TiPbLa2O6 in R-3, No. 148 by rSCAN → direction-averaged hole mass m_h (harmonic mean) 0.835 mₑ
wurtzite-stannite Cu2MgSiSe4, under uniaxial strain of -1.2% in the [010] direction by r²SCAN → computed E_g (direct) 1.362 eV
Ag2RbFrTe2 in P-3m1, No. 164, pressure: 1.5 GPa by AM05 → lowest optical phonon frequency at Γ (imaginary shown as negative) 37.65 1/cm
Rb2ZrCl2I4 in C2/m by DD-r2SCANH → computed E_g (direct) 4.019 eV
ordered MgSe0.4Te0.6 in I-4m2, No. 119, under uniaxial strain of -0.8% in the [001] direction by PBEsol → elastic strain energy 0.102 meV per atom, uniaxial stress (+ tensile, − compressive) -0.133 GPa
MgRhCu2 in I-4m2 by PBEsol → electronic DOS in a window of about ±0.2 eV centered on the Fermi energy 0.492 states/eV per atom, Fermi velocity averaged over the Fermi surface 4.871 10⁵ m/s, VRH shear modulus G 49.89 GPa, Young's modulus (Voigt–Reuss–Hill average) 134.0 GPa, elastic modulus C11 178.6 GPa, elastic modulus C12 122.0 GPa
HfTl2Br6 in C2/m, No. 12 by MVS → CBM effective mass 1.55 mₑ
AlMo in P4/nmm, No. 129 by PBEsol → ab-plane electron-phonon resistivity at 300 K 12.59 μΩ-cm, phonon-limited resistivity along the c axis at 300 K 27.43 μΩ-cm, total EPC strength λ 0.312, electronic mean free path ℓ at 300 K 8.913 nm
TiPd7 in I4/mmm by r²SCAN (remark: without LO-TO splitting) → highest Γ-point phonon frequency 223 1/cm
SnLiCa in I4/mmm, No. 139 by PBEsol → electronic DOS in a window of about ±0.2 eV centered on the Fermi energy 0.636 states/eV per atom
Ag3RuSc4 in P4/mmm, No. 123 by PET-OMat-S (machine-learned potential) → compression modulus 89 GPa
Al3Ag2Sr in P6/mmm, No. 191 by LAK → volume per atom 21 Å^3/atom
InGa5P6 in P3m1 by GFN1-xTB (tight binding) → elastic modulus C44 30.35 GPa, ν (Hill average) 0.276, Vickers hardness H_V from an empirical formula 5.653 GPa, longitudinal sound velocity v_l (polycrystalline) 5.550 km/s, polycrystalline transverse sound velocity 3.089 km/s, Debye temperature from elastic wave velocities 360.7 K
33R-SiC, +1% isotropic strain within the (11-20) plane by PBEsol → lowest optical phonon frequency at Γ (imaginary shown as negative) 80.96 1/cm, average electronic part of the relative permittivity 7.233, zero-frequency electronic refractive index (directional average) 2.689; vs measured: unstrained SiC (hexagonal, P63mc): refractive index 2.68 (single crystal, at 495.9 nm, 298 K); unstrained SiC (phase not stated): electronic permittivity 6.7 (approximate)
CuLaMgP2 in P3m1, No. 156, -2.4% isotropic strain within the (11-20) plane by r2SCANh+SOC → computed E_g (direct) 1.874 eV, elastic strain energy 12.91 meV per atom, ⟨σ_∥⟩ (tension positive) -4.320 GPa
MnP-type WP, +2% (010) biaxial strain, out-of-plane dimension fixed by PBEsol → electronic DOS in a window of about ±0.2 eV centered on the Fermi energy 0.466 states/eV per atom, elastic strain energy 21.81 meV per atom, ⟨σ_∥⟩ (tension positive) 11.47 GPa
MoRu2Si in P4/mmm by SCAN+rVV10 → ΔE_f -0.4 eV atom⁻¹
MoTaS3Se in P3m1, No. 156 by SCAN+rVV10 → volume per atom 19 Å^3/atom
In2Ga3As4Sb in Cm by LDA → volume per atom 25 Å^3/atom
CdHOBr in P63mc, +4.5% biaxial strain in the (0001) plane, other dimensions held by AM05 → average electronic part of the relative permittivity 4.089, zero-frequency electronic refractive index (directional average) 2.022, extraordinary minus ordinary refractive index -0.130
GaB4As5 in Cm, No. 8 by HISS → computed E_g (direct) 1.661 eV, direction-averaged hole mass m_h (harmonic mean) 0.247 mₑ
3R-NbS2 by HSE12s → computed band gap E_g 0.0 eV; vs measured: NbS2 (phase not stated): band gap 0 eV (a metal, no gap)
MnNi5 in P4/mmm by LDA (remark: not the ground state) → total magnetic moment per atom 0.9 Bohr magnetons per atom
NaCd2GaSe4 in I-42m by PBEsol → direction-averaged hole mass m_h (harmonic mean) 0.287 mₑ, VRH shear modulus G 12.26 GPa, Young's modulus (Voigt–Reuss–Hill average) 33.53 GPa, elastic modulus C11 61.25 GPa, elastic modulus C12 38.11 GPa, elastic modulus C13 37.63 GPa